Computed values

r2SCAN+rVV10 run on NpNaK2Br8 (P2/m, No. 10) finished: size of the spin moment per neptunium atom with spin-orbit interaction included = 2.82 μ_B
DFT-r2SCAN run on Th3Cu2S7 (P6_3, No. 173) finished: occupied S 3p band center relative to the valence band maximum = -3.12 eV
r2SCAN+rVV10 shifted to the HSE06 gap run on BiSr2Fr2Sb (P4mm, No. 99) finished: calculated energy difference ΔE (absorption onset minus band gap) = 0.47 eV, energy at which direct absorption first reaches 10 per micrometre = 2.14 eV, absorption coefficient at 589 nm from direct transitions = 8.0 per μm, η_max of an ideal 0.5 μm thick solar cell (direct transitions only) = 20.1 %
DFT-r2SCAN run on Y2Fe3Ir2B4 (Fmmm) finished: average volume per atom = 13 Å³/atom
DFT-r2SCAN run on NiScON (P4/mmm) finished: m* of holes parallel to the (001) plane = 0.32 m0, m*h,∥c = 1.9 m0
DFT-r2SCAN run on ordered TaW2.5Mo0.5 (Pbam, No. 55) finished: per-atom electron population of the occupied Ta(5d) states = 4.0, barycentre of the filled part of the Ta 5d band referenced to the Fermi energy = -2.49 eV, per-atom electron population of the occupied W(5d) states = 4.9, barycentre of the filled part of the W 5d band referenced to the Fermi energy = -2.62 eV, per-atom electron population of the occupied Mo(4d) states = 5.3, barycentre of the filled part of the Mo 4d band referenced to the Fermi energy = -2.46 eV
r2SCAN+rVV10 shifted to the HSE06 gap run on C14H14B2N2NiO8S4 (P-1, No. 2) finished: calculated energy difference ΔE (absorption onset minus band gap) = 0.01 eV, energy at which direct absorption first reaches 10 per micrometre = 2.35 eV, absorption coefficient at 589 nm from direct transitions = 0.00 per μm, η_max of an ideal 0.5 μm thick solar cell (direct transitions only) = 15.1 %
DFT-r2SCAN run on NiPt2Si4 (R-3m) finished: average volume per atom = 15 Å³/atom
DFT-r2SCAN run on Zn5La2Si3 (P-4m2, No. 115) finished: ρλ product along the least favorable axis = 39.9 ×10⁻¹⁶ Ω m²
DFT-HSE06 run on Ni3Ag3TeO8 (C2/m, No. 12) finished: maximum absolute local magnetic moment on Ni (atomic-sphere integration) = 1.71 μ_B, maximum absolute local magnetic moment on O (atomic-sphere integration) = 0.18 μ_B
DFT-r2SCAN run on Ni3GeS (Pmc21) finished: imaginary part of the interband dielectric function at 3 eV = 10, imaginary part of the interband dielectric function at 5 eV = 6.5
r2SCAN+rVV10 run on C10H12I8N2Te (C2/c, No. 15) finished: E(VB) − E(VB−1) = 0.00 eV
DFT-r2SCAN run on BiReO4 (Cmcm) finished: modulus of rigidity = 69.3 GPa, Young's modulus of elasticity = 180 GPa, Poisson ratio = 0.30, crystallographic density Dx = 9.57 g/cm^3, K = 138 GPa, universal anisotropy = 1.3
r2SCAN+rVV10 shifted to the HSE06 gap run on MoW2Te2Se4 (P-6m2, No. 187) finished: ordinary refractive index at 589 nm = 4.28, refractive index along the c axis at 589 nm = 3.45
DFT-r2SCAN run on Sn3Pt12Pd (P4/mmm, No. 123) finished: per-atom electron population of the occupied Pd(4d) states = 9.2, barycentre of the filled part of the Pd 4d band referenced to the Fermi energy = -2.56 eV, per-atom electron population of the occupied Pt(5d) states = 9.0, barycentre of the filled part of the Pt 5d band referenced to the Fermi energy = -3.36 eV, per-atom electron population of the occupied Sn(5s) states = 1.4, barycentre of the filled part of the Sn 5s band referenced to the Fermi energy = -8.37 eV
DFT-r2SCAN run on VWMnCo9 (R3m) finished: average volume per atom = 11 Å³/atom